BaPt4Pd8 (space group C2/m) was studied in MS-B86bl, where its near-Fermi-level density of states (DOS, window half-width ≈ 0.4 eV) equals 1.185 states/eV per atom. The neutral La vacancy in AuNi3La2As4 (space group No. 115) (30-atom supercell, referenced to the pure elements) was studied in PET-OMat-S (machine-learned potential), where its formation energy E_f equals 4.07 eV. Sn3Bi12S19Cl2 (space group Cm) (close pair) was studied in MS0 (remark: doubtful: it includes the strain energy of another functional's geometry), where its pair binding energy (negative = bound) equals 0.127 eV. Ni2PdIrTa4Si8 (space group No. 8) was studied in MACE-MPA-0 (machine-learned potential) (remark: doubtful: it relaxed to a cell whose proportions differ from the given one's by over 8%), where its Hill shear modulus equals 60.14 GPa, its E_VRH equals 158.9 GPa, its maximum zone-centre vibrational frequency of the computational cell equals 350.1 cm-1, its excess enthalpy over a mechanical mixture of Pm Ta2PdNiSi4 and Pm Ta2IrNiSi4 equals -0.686 meV/atom, its Hill-averaged Poisson ratio equals 0.321 and its speed of sound (longitudinal, polycrystalline) equals 4.859 km/s. Within PET-OMAD-S (machine-learned potential), Zn substituting for Al (15-fold site) in Al2CrNb3C2 (space group No. 156) (1 out of 8) is found to have an energy of substitution of 0.67 eV. Neutral antisite Zn on the Zr sublattice in Zn3Zr2 (space group No. 127) (30-atom simulation cell, Zr-rich chemical potentials) was studied in DFT-LDA (remark: doubtful: it includes the strain energy of another functional's geometry), where its formation energy E_f equals 2.48 eV. Within HSE06 hybrid DFT, Co substituting for Ta (6-fold site) in ε-tantalum nitride (space group No. 189) (1 out of 18) is found to have a near-Fermi-level density of states (DOS, window half-width ≈ 0.4 eV) of 0.107 states/eV per atom. A nanosheet of ReMoS4 (space group No. 12) (2L) was studied in rev-vdW-DF2, where its near-Fermi-level density of states (DOS, window half-width ≈ 0.2 eV) equals 0.420 states/eV per atom. The neutral Zn vacancy (next to 12 Zn) in AlZn7 (space group No. 225) (32-atom simulation cell, Al-rich chemical potentials) was studied in PET-OMAD-S (machine-learned potential), where its formation energy E_f equals 0.38 eV. Within r2SCAN meta-GGA, orthorhombic perovskite VCaO3(100) surface (film 10.6 angstroms in thickness) is found to have a near-Fermi-level density of states (DOS, window half-width ≈ 0.4 eV) of 0.199 states/eV per atom, a spin polarisation near the Fermi level of 95.47 % and a maximum spin magnetic moment on a single atom of 1.244 Bohr magnetons. Within AM05, ZnLaSi(110) surface (space group No. 109) (film 7.5 angstroms in thickness) is found to have an electron work function of 3.00 eV. Cd3Mg2S5(11-20) surface (space group No. 166) (film 7.5 angstroms in thickness) was studied in r²SCAN+D4, where its surface formation energy equals 0.91 J m⁻². A nanosheet of ReW2S3Se3 (space group No. 8) (thickness 1 layer) was studied in HSE06+D3(BJ) (remark: doubtful), where its electron work function equals 3.66 eV. Within r²SCAN+SOC, neutral antisite Al on the Nb sublattice in Al9NbTi2 (space group No. 139) (cell size N_atoms = 48) is found to have a near-Fermi-level density of states (DOS, window half-width ≈ 0.4 eV) of 0.307 states/eV per atom. Within r²SCAN-L, VMoC2 (space group No. 164) is found to have a calculated band gap Eg of 0.00 eV. The (100) surface of SrGeV2O8 (space group C2/m) (8.4 Å film) was studied in DFT (PBEsol), where its calculated band gap Eg equals 1.07 eV. Within HSEsol+SOC, ZnHfMg (space group No. 129) is found to have a near-Fermi-level density of states (DOS, window half-width ≈ 0.2 eV) of 0.429 states/eV per atom. Within HSEsol, Zn3BeSe4(100) surface (space group No. 121) (film 13.8 angstroms in thickness) is found to have a calculated band gap Eg of 1.82 eV. SnIn2ZnSb4(100) surface (space group No. 121) (film 16.0 angstroms in thickness) was studied in DFT-LDA (remark: doubtful: it includes the strain energy of another functional's geometry), where its surface formation energy equals 0.82 J m⁻². The neutral F vacancy in CuPdTl2F6 (space group No. 139) (cell size N_atoms = 30) was studied in DFT (PBEsol), where its near-Fermi-level density of states (DOS, window half-width ≈ 0.4 eV) equals 0.277 states/eV per atom. Within r2SCAN meta-GGA, GaInAsSb(110) surface (space group No. 99) (film 10.8 angstroms in thickness) is found to have a surface formation energy of 0.19 J m⁻². Within HSE06 hybrid DFT, MnGe4Se5 (space group No. 79) is found to have a maximum spin magnetic moment on a single atom of 4.470 Bohr magnetons. Within r²SCAN+D3(BJ)-ATM, Bi2ScS4Cl(010) surface (space group No. 12) (film 9.8 angstroms in thickness) (remark: doubtful: it includes the strain energy of another functional's geometry) is found to have a surface formation energy of 0.76 J m⁻². Ir substituting for Zn (site 1 of 3) in α-zinc phosphide (space group No. 137) (1 out of 24) was studied in HSE06 hybrid DFT, where its calculated largest gap near EF equals 0.253 eV and its calculated energy gap between occupied and unoccupied states equals 0.000 eV. Experimentally, undoped Zn3P2 (P42/nmc) has a band gap of 1.5 eV (300 K, direct).